Q: What does SCAN give for Y2PdSn (Amm2, no. 38)?
A: The ΔE_f is -0.94 eV/atom.

Q: What does r²SCAN give for Sn4Se3Te (R-3m, no. 166)?
A: The softest optical mode frequency at q = 0 (negative if unstable) is -55.20 cm⁻¹.

Task: estimate the r²SCAN result for FrCdICl2 (P4/mmm).
Answer: harmonic average of the effective mass of holes over crystal directions 0.746 m_e

Q: What does GW (G0W0@r2SCAN) give for Ge4S3Te (C2/m, no. 12)?
A: The calculated minimum direct energy gap is 0.196 eV.

Q: What does PBEsol give for stannite Ag2CdSnSe4 (biaxial ε_∥ = +3%, (110) plane)?
A: The calculated band gap is 0.00 eV.

Task: estimate the PBEsol result for In2SnBi2 (C2/m) (remark: doubtful).
Answer: density of states within about 0.2 eV of the Fermi energy 0.363 states/eV per atom

Q: What does PBEsol give for AgHg2GaS4 (I-42m) (+2% biaxial strain in the (001) plane, other dimensions held)?
A: The softest optical mode frequency at q = 0 (negative if unstable) is 31.24 cm⁻¹.

Task: estimate the PBEsol result for MgSc2ZrO (P4/mmm, no. 123).
Answer: resistivity ρ at 300 K 25.5 micro-ohm cm

Q: What does HSE06 give for CdHgS2 (P-4m2, no. 115) (under an applied pressure of 2 GPa)?
A: The a-axis lattice constant is 4.136 angstrom, the lattice parameter c is 11.66 angstrom, the density is 6.279 g/cm3, the nearest-neighbor distance averaged over all atoms is 2.528 angstrom, the min. Cd–1NN distance is 2.522 angstrom and the longest Cd–X distance (X = first-shell neighbor) is 2.524 angstrom.

Q: What does PET-MAD-S 1.6 (machine-learned potential) give for HfNbP (P-62m, no. 189)?
A: The Voigt–Reuss–Hill shear modulus is 92.26 GPa, the aggregate Young's modulus Y (VRH) is 233.9 GPa, the C11 is 291.1 GPa, the C12 is 126.5 GPa, the C13 is 103.1 GPa and the C33 is 266.6 GPa.

Q: What does PBEsol give for BeAg2SnTe4 (I-4, no. 82)?
A: The m_e* is 0.18 m_e.

Task: estimate the PBEsol result for InAl5Sb6 (P3m1, no. 156) (remark: without LO-TO splitting).
Answer: ω_max(Γ) 323 cm⁻¹

Task: estimate the PBEsol result for HfW2C3 (P-3m1) (on the lattice of HfNb2C3).
Answer: c-axis resistivity–mean free path product 9.461 10⁻¹⁶ Ω m²

Q: What does PBEsol give for Mg2PtZn (P4/mmm, no. 123) (remark: doubtful)?
A: The mean carrier speed at the Fermi energy is 10.48 10⁵ m/s.

Q: What does LDA give for NaIn2GaF6 (Fm-3m, no. 225)?
A: The atomic volume is 13.8 Å³/atom.

Q: What does LAK give for Sr2PdPtSn6 (Amm2, no. 38) (remark: doubtful: it includes the strain energy of another functional's geometry)?
A: The ΔE_f is -0.46 eV/atom.

Task: estimate the OFR2 result for MgYZn2In (I-4m2, no. 119).
Answer: calculated band gap 0.00 eV

Q: What does r2SCAN+D3(BJ) give for AuAg3 (I4/mmm, no. 139)?
A: The density of states within about 0.2 eV of the Fermi energy is 0.256 states/eV per atom and the mean carrier speed at the Fermi energy is 13.46 10⁵ m/s.

Q: What does HISS+SOC give for In2Bi (P63/mmc)?
A: The calculated band gap is 0.00 eV.

Task: estimate the HSE06 result for MgCd3Hg2Se2Te4 (P1, no. 1).
Answer: ΔE_f -0.62 eV/atom

Task: estimate the r2SCAN+D3(BJ)-ATM result for AsP5 (Cm, no. 8).
Answer: m_e* 0.28 m_e

Q: What does MACE-MPA-0 (machine-learned potential) give for AlB2-type vanadium diboride (+3% axial strain along [0001] at fixed cross-section)?
A: The softest optical mode frequency at q = 0 (negative if unstable) is 414.6 cm⁻¹.

Q: What does PBEsol give for Ba4PI2Br3 (Cm, no. 8)?
A: The ΔE_f is -1.95 eV/atom.

Task: estimate the r²SCAN result for Sc3YAl2N6 (P-3m1, no. 164).
Answer: m_e* 0.34 m_e

Task: estimate the DD-RSH-CAM result for Cs2Li2Cd2Te3Se (C2, no. 5).
Answer: calculated band gap 2.94 eV

Q: What does PBEsol give for platinum monoboride (Pnma, no. 62) (keeping the NiB lattice)?
A: The resistivity ρ at 300 K is 12.5 micro-ohm cm.

Task: estimate the r²SCAN result for WRu3Cu2 (P4/mmm, no. 123) (keeping the WPt3Cu2 lattice).
Answer: calculated band gap 0.00 eV

Task: estimate the HSE06 result for Sr3PbO4 (Amm2, no. 38) (biaxial ε_∥ = +1.5%, (100) plane).
Answer: calculated minimum direct energy gap 2.801 eV

Q: What does TM give for Hf2SiGe3N8 (C2/m, no. 12) (remark: doubtful: the gap is so narrow that the bands may be inverted)?
A: The harmonic average of the effective mass of holes over crystal directions is 0.416 m_e.

Q: What does PBEsol give for RbCd4P2Sb (R-3m, no. 166)?
A: The atomic volume is 26.6 Å³/atom.

Task: estimate the BLYP result for SrAl2HfO6 (R3, no. 146) (remark: doubtful: it includes the strain energy of another functional's geometry).
Answer: ΔE_f -3.18 eV/atom

Task: estimate the PET-OMat-S+D3(BJ) (machine-learned potential) result for Pb2Ca2IBr7 (Cm, no. 8).
Answer: softest optical mode frequency at q = 0 (negative if unstable) 20.29 cm⁻¹